Simulation summary

* alpha-GaN, indium–manganese defect pair (In_{Ga}–Mn_{Ga}), charge +1, spin 3/2, about C1 symmetry, nucleus: Mn with 4 N at 1.86 to 1.93 Å, part of the defect and with the most spin: DD-PBE0 on HSE06 geometries (remark: not checked against measurements) quadrupole coupling eQVzz/h of ⁵⁵Mn -53.1 MHz